DFT results

BaCu2Si2 [No. 139] by r2SCAN => cell volume per atom 18.9 Å³/atom
Mn2Be [I4/mcm] by r2SCAN => crystal density 5.63 g/cm³, energy of cohesion 3.48 eV per atom, DOS at the Fermi level 0.342 per eV per atom